DFT results

Within PBEsol, InGa3P2Sb2 (space group P-4m2) is found to have a bulk modulus B0 of 61 GPa.

Within PET-MAD-S 1.6 (machine-learned potential), Zn3CdBe4Se8 (space group P3m1, trigonal) is found to have a bulk modulus B0 of 64 GPa.

W2TaTi (space group F-43m, cubic) was studied in BEEF-vdW, where its bulk modulus B0 equals 222 GPa.

Within PET-OMat-S (machine-learned potential), PbSnCo (space group Ima2, orthorhombic) is found to have a bulk modulus B0 of 74 GPa.

Within PBEsol, CdCa3F8 (space group Pm-3m, cubic) is found to have a bulk modulus B0 of 93 GPa.

Be2Na2SbAs (space group P-6m2, hexagonal) ((1+1) SL) was studied in PBEsol, where its bulk modulus B0 equals 41 GPa.

Within PBEsol, PbGe2Te3 (space group Cm, monoclinic) is found to have a bulk modulus B0 of 40 GPa.

Within PET-MAD-S 1.6 (machine-learned potential), Ga4InAlPAs5 (space group Pmm2, orthorhombic) is found to have a bulk modulus B0 of 65 GPa.

Within PBEsol, Zn3HgMg2S6 (space group P3m1, trigonal) is found to have a bulk modulus B0 of 67 GPa.

Within rVV10, SnBrI3 (space group P21, monoclinic) is found to have a bulk modulus B0 of 9 GPa.

Mg4SiGe (space group R-3m, rhombohedral) was studied in PBEsol, where its bulk modulus B0 equals 55 GPa.

Within PET-MAD-S 1.6 (machine-learned potential), InYSTe (space group R3m, rhombohedral) is found to have a bulk modulus B0 of 36 GPa.

Zn2Co3V (space group P4/mmm, tetragonal) was studied in PBEsol, where its bulk modulus B0 equals 205 GPa.

Zn3Rh2Ni (space group P4/mmm, tetragonal) was studied in PBEsol, where its bulk modulus B0 equals 190 GPa.

Within MACE-MPA-0+D3(BJ) (machine-learned potential), KLiMgS2 (space group I-4m2) is found to have a bulk modulus B0 of 28 GPa.

Ga4PAsSb2 (space group Amm2, orthorhombic) was studied in PBEsol, where its bulk modulus B0 equals 61 GPa.

Within PBEsol, AgAl3As2Se2 (space group P-4m2) is found to have a bulk modulus B0 of 66 GPa.

Zn3Mg3S2Te3Se (space group Cm, monoclinic) was studied in PBEsol, where its bulk modulus B0 equals 50 GPa.

Within PET-OMAD-S (machine-learned potential), PtPdSr6Ba4 (space group C2/m, monoclinic) is found to have a bulk modulus B0 of 13 GPa.

Within PBEsol, LaZn2S3 (space group P-3m1, trigonal) is found to have a bulk modulus B0 of 83 GPa.

PtTi3N (space group Pm-3m, cubic) was studied in HSE06, where its bulk modulus B0 equals 228 GPa.

AlAgGeS4 (space group I-4, tetragonal) was studied in MACE-MPA-0 (machine-learned potential), where its bulk modulus B0 equals 34 GPa.

KTlS (space group P3m1) was studied in N12, where its bulk modulus B0 equals 14 GPa.

ZnLaSi (space group P63/mmc, hexagonal) was studied in HSE12s, where its bulk modulus B0 equals 79 GPa.